{"formula": "V2MoSi", "sg": "P42/mmc", "xc": "HSE06 hybrid DFT", "remark": "doubtful: the average over energy may be far from the value at the Fermi level itself, and can even change the other way", "mean density of states in a window of roughly ±0.4 eV centred on E_F [states/eV per atom]": 0.485}
{"formula": "A15 IrMo3", "xc": "r2SCAN+D3(BJ)", "mean density of states in a window of roughly ±0.4 eV centred on E_F [states/eV per atom]": 1.035}
{"formula": "intermetallic SrPd2Ga", "sg": "R-3m, rhombohedral", "case": "neutral vacant Sr site (Va(Sr)) (16-fold site), 48-atom supercell", "xc": "r2SCAN-L", "mean density of states in a window of roughly ±0.4 eV centred on E_F [states/eV per atom]": 0.408}
{"formula": "intermetallic Ti2NbAl9", "sg": "Immm, orthorhombic", "case": "neutral vacant Ti site (Va(Ti)), 36-atom supercell", "xc": "DFT (PBEsol)", "remark": "doubtful: the average over energy may be far from the value at the Fermi level itself, and can even change the other way", "mean density of states in a window of roughly ±0.4 eV centred on E_F [states/eV per atom]": 0.367}
{"formula": "intermetallic SrAg8Ga4", "sg": "P-1, triclinic", "case": "Cu replacing Ag (Cu(Ag)) (10-fold site), 1 of 16 replaced", "xc": "DFT (PBEsol)", "mean density of states in a window of roughly ±0.4 eV centred on E_F [states/eV per atom]": 0.304}
{"formula": "yttrium ruthenium phosphide (YRu4P12)", "sg": "Im-3, cubic", "case": "Sb replacing P (Sb(P)), 1 of 24 replaced", "xc": "r2SCAN+SOC", "remark": "doubtful: the average over energy may be far from the value at the Fermi level itself, and can even change the other way", "mean density of states in a window of roughly ±0.4 eV centred on E_F [states/eV per atom]": 0.167}
{"formula": "iridium nickel boride (Ir3NiB3)", "sg": "R-3, rhombohedral", "case": "neutral Ni-on-Ir antisite (Ni(Ir)), 28-atom supercell", "xc": "DFT-LDA", "mean density of states in a window of roughly ±0.4 eV centred on E_F [states/eV per atom]": 0.376}
{"formula": "GeMo4Si2V", "sg": "C2/c, monoclinic", "case": "Al replacing Ge (Al(Ge)), 1 of 4 replaced", "xc": "r2SCAN meta-GGA", "mean density of states in a window of roughly ±0.4 eV centred on E_F [states/eV per atom]": 0.571}
{"formula": "Y3Fe4Ga4", "sg": "I-43m", "xc": "DFT (PBEsol)", "mean density of states in a window of roughly ±0.4 eV centred on E_F [states/eV per atom]": 0.980, "spin polarisation of the electronic states near the Fermi level [%]": -23.67, "polycrystalline shear modulus in the Voigt-Reuss-Hill approximation [GPa]": 40.85, "Young's modulus E in the Hill approximation [GPa]": 107.7, "elastic stiffness constant C11 [GPa]": 153.6, "elastic stiffness constant C12 [GPa]": 71.84}
{"formula": "PdAuCu2Sn2", "sg": "Imma", "xc": "LAK", "remark": "doubtful", "mean density of states in a window of roughly ±0.4 eV centred on E_F [states/eV per atom]": 0.328}
{"formula": "AgBF5", "sg": "P4/n, tetragonal", "case": "O replacing F (O(F)) (2-fold site), O doping level: 10%", "xc": "MS2", "mean density of states in a window of roughly ±0.4 eV centred on E_F [states/eV per atom]": 0.253}
{"formula": "VCo7", "sg": "Fm-3m", "case": "Mn substituting for V, 1 in 4", "xc": "DFT (PBEsol)", "remark": "doubtful", "mean density of states in a window of roughly ±0.4 eV centred on E_F [states/eV per atom]": 1.312, "spin polarisation of the electronic states near the Fermi level [%]": -26.96, "net spin magnetisation per cell [μ_B]": 35.85, "maximum spin magnetic moment on a single atom [μ_B]": 2.298}